Within LDA, a 2D form of Sb2Te3 (antimony telluride) (R-3m) (3 ML) is found to have an ionization potential of 4.83 eV.
Within PBE, a SnPb2S3(110) slab (I4/mmm) (thickness t = 6.0 Å) is found to have an ionization potential of 4.36 eV.